Simulation summary

As₄Ge₂HgMg in I-4, #82, +2.4% [001] uniaxial strain; vdW-DF2; volume: 28.9 Å³/atom